Simulation summary

| crystal | theory | remark | result |
|---|---|---|---|
| P2_1/m hafnium tritelluride (001) on P6_3/mmc titanium monoselenide (10-10) | r2SCAN+rVV10 | - | separation work 0.495 J/m2; minimum interfacial distance 2.74 Å; contact potential difference Φ(HfTe3) − Φ(TiSe) 1.08 eV |
| osmium(0001)–antimony trioxide (100) interface | r2SCAN+rVV10 | - | equilibrium interface separation deq 2.49 Å |
| LaOI on SnSe2 | r2SCAN+rVV10 with HSE06 band edges | - | conduction band offset ΔEc (positive if lower in SnSe2) 2.57 eV |
| P4/mmm BaNb7O9(001) on P6_3mc beryllium oxide (10-10) | r2SCAN+rVV10 | this method failed a lab check: work of separation | separation work 1.55 J/m2 |
| junction between Cd0.5625Mg0.4375Se0.6875Te0.3125 and In0.1875Al0.8125As0.375Sb0.625 on GaSb(110) | HSE06+SOC | - | valence band offset ΔEv (positive if lower in In0.1875Al0.8125As0.375Sb0.625) -1.11 eV; calculated band gap of Cd0.5625Mg0.4375Se0.6875Te0.3125 1.86 eV; calculated band gap of In0.1875Al0.8125As0.375Sb0.625 1.45 eV |
| F-43m indium antimonide (110) on Pna2_1 cadmium diphosphide (010) | r2SCAN+rVV10 | - | separation work 0.444 J/m2; minimum interfacial distance 2.64 Å; interface dipole (ID) 0.153 eV |
| Cmcm titanium disilicide (021) on R-3m Bi2GeTe4(0001) | r2SCAN+rVV10 | this method failed a lab check: work of separation | separation work 0.429 J/m2 |
| Pbam lead zirconate (100) on P4/nmm Bi2OS2(001) | r2SCAN+rVV10 with HSE06 band edges | - | valence band offset ΔEv (positive if lower in Bi2OS2) -0.141 eV; conduction band offset ΔEc (positive if lower in Bi2OS2) 2.45 eV |
| Cmce BaSiN2(010) on I-42d copper aluminum diselenide (110) | r2SCAN+rVV10 | - | separation work 0.429 J/m2; minimum interfacial distance 3.39 Å; interface dipole (ID) -2.29 eV |
| Mo impurity in Ni at T = 700 K | r²SCAN | - | intergranular segregation free energy -0.243 eV; solute segregation energy at the strongest trapping site -0.337 eV; solute relaxation volume 5.11 Å³ |
| Pa-3 PdAs2(110) on Pm-3m Po(110) | r2SCAN+rVV10 | - | separation work 1.06 J/m2; minimum interfacial distance 2.81 Å; contact potential difference Φ(PdAs2) − Φ(Po) 0.257 eV |
| I41/amd ZrSiO4(110) on C2/m In2Ge2O7(110) | r2SCAN+rVV10 with HSE06 band edges | - | valence band offset ΔEv (positive if lower in In2Ge2O7) 0.274 eV; conduction band offset ΔEc (positive if lower in In2Ge2O7) 2.89 eV |